Simulation summary

1. L12 LuAl$_{3}$ (Pm-3m): DFT (PBEsol) phonon-limited resistivity at 300 K 7.4 μΩ cm
2. trigonal Y$_{3}$H$_{4}$Cl$_{2}$ (P-3m1): r2SCAN+rVV10, for the best-conducting or the mean polarisation photon energy at which transitions between bands give an ε2 of 1 for the best-conducting or the mean polarisation 0.69 eV, energy of the lowest plasmon for the best-conducting or the mean polarisation 12.67 eV
3. orthorhombic NaSnTeI (Pmm2), gap: G0W0, wavelength: 1064, thickness: 500: r2SCAN+rVV10 calculated Kane energy of the transition across the least direct gap 2.42 eV
4. Ga2Se5 (P21): r2SCAN+D4 net magnetic moment 0.00 μB/atom
5. monoclinic gold(III) phosphate (C2/c): HSE06 hybrid DFT calculated band gap 3.53 eV
6. hexagonal MgZn (P6$_{3}$/mmc): PBEsol, harmonic lowest optical phonon at Γ (negative if imaginary) by PBEsol 65 cm⁻¹, highest phonon at Γ without the LO shift by PBEsol 315 cm⁻¹, lowest phonon among the waves that double the cell (negative if imaginary) by PBEsol -14 cm⁻¹, most imaginary phonon (negative, or 0 if there is none) by PBEsol -14 cm⁻¹, top of the phonon spectrum by PBEsol 315 cm⁻¹
7. rhombohedral Mg$_{3}$Ag$_{12}$Cd$_{3}$Al$_{2}$ (R-3m): r2SCAN, for the best-conducting or the mean polarisation energy of the lowest plasmon for the best-conducting or the mean polarisation 7.46 eV
8. monoclinic CsBi$_{5}$S$_{8}$ (C2/m): r2SCAN+rVV10 volume 28.6 Å³/atom
9. cubic Rb$_{2}$AgBiBr$_{6}$ (Fm-3m): r2SCAN+rVV10 net magnetic moment 0.00 μB/atom
10. orthorhombic La$_{3}$Pt$_{4}$Zn$_{4}$ (Immm): anisotropic Eliashberg theory in r2SCAN superconducting temperature by anisotropic Eliashberg theory in r2SCAN 0.5 K
11. RbH (P63/mmc): a calculation of effective masses (r2SCAN on HSE06's structure, without spin-orbit coupling) mean hole mass in r2SCAN 1.28 mₑ, density-of-states mass of the electrons 0.49 mₑ, electron mass in the lightest direction 0.35 mₑ, electron mass in the heaviest direction 0.60 mₑ, electrons' distance to the next band at their edge 3.33 eV, density-of-states mass of the holes 2.23 mₑ
12. monoclinic Pt$_{2}$O$_{3}$F$_{2}$ (C2/c): r2SCAN meta-GGA volume 11.0 Å³/atom